Ruddlesden-Popper Ba2SnO4 (space group I4/mmm); HSE; calculated largest energy gap near the Fermi level: 4.448 eV; calculated ε(lowest unoccupied) − ε(highest occupied): 4.448 eV
MgYCu (space group Pbcm, #57), In substituting for Mg, 1 out of 8; HSE; average DOS within approximately ±0.4 eV of the Fermi level: 0.541 states/eV per atom
LaYAuSi3 (space group Fmmm, #69), neutral Si self-interstitial, 24-atom host supercell, chemical potentials taken from the elemental phases; HSE (remark: doubtful: it includes the strain energy of another functional's geometry); energy of formation: 2.5 eV
B20 ruthenium monosilicide, Mn substituting for Si, 1 out of 16; r²SCAN; substitution energy: 1.4 eV
Y2Pt3CuGa4 (space group P-4m2, #115), neutral Y self-interstitial, supercell of 30 atoms; BEEF-vdW; average DOS within approximately ±0.4 eV of the Fermi level: 0.481 states/eV per atom
Ba3La4O9 (space group R3, #146), Br substituting for O (site 3 of 3), 1 out of 18; r²SCAN+D3(BJ)-ATM (remark: doubtful: it includes the strain energy of another functional's geometry); substitution energy: 2.8 eV
Ba4NaAgLi2Te4F4 (space group I-42m, #121); GGA-PBEsol; mixing energy relative to Ba2AgLiTe2F2 and Ba2NaLiTe2F2 in the P-4m2 structure: 2.677 meV atom⁻¹
WFe4Zn (space group F-43m, #216), neutral vacant Fe site, 24-atom host supercell, chemical potentials taken from the elemental phases; GGA-PBEsol; energy of formation: 1.4 eV
SnF3(0 0 1) surface (space group Fm-3m, #225), 4.3 Å slab; HSEsol; electron affinity: 4.4 eV
TaAg (space group Pm-3m, #221); SCAN; alloy formation energy referenced to the Im-3m phases of tantalum and silver: 638.4 meV atom⁻¹
Rb3HCl2, (11-20) film, about 9 Å thick ({110} on the underlying cubic axes); GGA-PBEsol; lattice parameter a: 7.789 angstrom; b: 11.07 angstrom; height difference Δz between the highest and lowest atoms: 6.874 angstrom
ScPt2Zn (space group I4/mmm, #139); r²SCAN+SOC; average DOS within approximately ±0.4 eV of the Fermi level: 0.311 states/eV per atom
Mo6S7Br (space group P1, #1), pair arrangement: intermediate; MACE-MPA-0 (machine-learned potential); E(pair) − E(isolated defects): 0.387 eV
Nb4V2Mo3(11-20) surface (space group P-3m1, #164), 4.5 Å slab; r²SCAN+SOC; work function φ: 4.5 eV
InGaBSb3 (space group Imm2, #44); r²SCAN+SOC (remark: doubtful: it includes the strain energy of another functional's geometry); enthalpy of formation: 0.1 eV per atom
Ni2Cu3Al3(10-10) surface (space group P-62m, #189), 11.2 Å slab; HSE; average DOS within approximately ±0.2 eV of the Fermi level: 0.321 states/eV per atom
BaMgS2 (space group Pmmn, #59); GGA-PBEsol; enthalpy of formation: -1.8 eV per atom
Cu2Ni3Ge2(0001) surface (space group R-3m, #166), 12.3 Å slab; MACE-MPA-0 (machine-learned potential); γ_surf: 1.2 J/m²
InAl2P2Sb (space group Imm2), (100) surface, 12.3 Å film; HSE; ionization potential (IP): 5.4 eV
lithium hexafluorophosphate(0 0 1) surface (space group Fm-3m, #225), 14.6 Å slab; EV93; electron affinity: 1.7 eV
Ti6Rh7Al16 (space group Fm-3m, #225), Pt substituting for Rh (site 1 of 2), 1 out of 7; r²SCAN; average DOS within approximately ±0.4 eV of the Fermi level: 0.462 states/eV per atom
CrRh (space group P4/mmm); GGA-PBEsol; stiffness matrix element C13: 192.7 GPa; stiffness matrix element C33: 481.7 GPa; stiffness matrix element C44: 204.4 GPa; Voigt-Reuss-Hill Poisson ratio ν_VRH: 0.258; polycrystalline longitudinal elastic wave velocity v_l: 7.063 km/s; transverse wave speed c_T in a polycrystalline solid: 4.036 km/s
Rb5Hg19 (space group I4/m, #87); GGA-PBEsol; enthalpy of formation: -0.2 eV per atom
ordered LaSe0.8S0.2(1 0 0) surface (space group I4/mmm, #139), 6.3 Å slab; r²SCAN; γ_surf: 0.9 J/m²